PbSiCTe (R3m, rhombohedral) by MS2 -> electron effective mass 0.27 m0
HfSiC2 (R3m, rhombohedral) by AM05 (remark: doubtful) -> orientationally averaged effective hole mass (harmonic average) 1.213 m0
WSnO5 (C2, monoclinic) by PET-OMat-S+D3(BJ) (machine-learned potential) -> bulk modulus K 129 GPa
Li2MnN2 (P-3m1) by DFT-PBEsol -> net magnetization 0.60 Bohr magnetons per atom
rhombohedral germanium selenide by MACE-MPA-0 (machine-learned potential) -> single-crystal elastic constant C44 16.30 GPa, Poisson's ratio ν_H in the Hill approximation 0.286, longitudinal acoustic velocity (polycrystalline average) 3.053 km/s, S-wave velocity of the polycrystalline material 1.671 km/s, θ_D from elastic constants 193.6 K
NbTaY2O8 (C2, monoclinic), -0.75% uniaxial strain along [001] by MACE-MPA-0 (machine-learned potential) (remark: without LO-TO splitting) -> highest phonon wavenumber at q = 0 (without LO–TO splitting) 777 cm-1
Zn3Mg2O5 (Imm2, orthorhombic), -0.5% biaxial strain in the (001) plane by rigid-ion Morse (force field) -> volume 11.8 Å³ per atom
PbGe4S5 (I4/mmm, tetragonal) by DFT-PBEsol -> formation energy -0.28 eV/atom
In2GaSb3 (P3m1), +3% biaxial strain in the (10-10) plane by WC -> calculated band gap E_g 0.00 eV
GeZrO3 (I4/m), at 0.5 GPa by DFT-PBEsol -> orientationally averaged effective hole mass (harmonic average) 1.470 m0
SnSi3C2Ge2 (P3m1) by revPBE+D3(BJ) -> θ_D from elastic constants 460.4 K
HAlO2 (Pnnm, orthorhombic) by r²SCAN+D3(BJ) -> calculated direct band gap 6.993 eV